Calculated properties

Within PBE+U, RbPCrO4 in Pna21 is found to have a ΔEf of -2.52 eV atom⁻¹. B₁₂PbSi in P4/mmm was studied in PBEsol (remark: doubtful: it includes the strain energy of another functional's geometry), where its ΔEf equals 0.31 eV atom⁻¹. ordered InAs₀.₇₅P₀.₂₅ in P-43m was studied in r²SCAN, where its ΔEf equals -0.39 eV atom⁻¹. Mn₄Hf₉P in P6₃/mmc was studied in PBE, where its ΔEf equals -0.28 eV atom⁻¹. Within PW91, WTiO₅ in Pmc2₁ (remark: doubtful: it includes the strain energy of another functional's geometry) is found to have a ΔEf of -2.48 eV atom⁻¹. Within PET-OMAD-S (machine-learned potential), ScAlBi2 in R-3m is found to have a ΔEf of -0.17 eV atom⁻¹. AlLaLu₂O₆ in I4/m was studied in PBE+rVV10L (remark: doubtful: it includes the strain energy of another functional's geometry), where its ΔEf equals -2.96 eV atom⁻¹. ZrBaS₃ in P3m1 was studied in optB88-vdW, where its ΔEf equals -1.87 eV atom⁻¹. Li₂HN in R3m was studied in PET-MAD-S 1.6 (machine-learned potential), where its ΔEf equals -0.50 eV atom⁻¹. In experiments on Li2HN (cubic), the formation enthalpy is -221 kJ/mol, or -0.573 eV/atom (298 K). BiAuO₂ in P4mm was studied in vdW-DF2 (remark: doubtful: it includes the strain energy of another functional's geometry), where its ΔEf equals -0.50 eV atom⁻¹. Zn₂MgO₃ in P2₁/m was studied in SevenNet-0+D3(BJ) (machine-learned potential), where its ΔEf equals -1.89 eV atom⁻¹. Within PET-OMAD-S (machine-learned potential), Zn2SbI in P-6m2 is found to have a ΔEf of -0.08 eV atom⁻¹. ordered InAs₀.₅Sb₀.₅ in Pmm2 was studied in LDA+SOC, where its ΔEf equals 0.02 eV atom⁻¹. Pb2STe in R-3m was studied in SCAN, where its ΔEf equals -0.50 eV atom⁻¹. Within PBEsol, Y₂K₂S₃O in Pm is found to have a ΔEf of -2.11 eV atom⁻¹. Within r²SCAN, GeSiCSn in Pmm2 (remark: doubtful: it includes the strain energy of another functional's geometry) is found to have a ΔEf of 0.45 eV atom⁻¹.